* monoclinic zirconium(IV) oxide, Ni on the Zr site, charge +1, spin 1/2, about C1 symmetry, nucleus: Zr with 7 O at 2.04 to 2.26 Å, 4.23 Å from the atom with the most spin: DD-PBE0 on HSE06 geometries (remark: hardly checked against measurements for such a metal; a lower, rearranged state exists; the isotropic part lacks core polarization) axial hyperfine parameter b of ⁹¹Zr (defined by A∥ = a + 2b) -0.27 MHz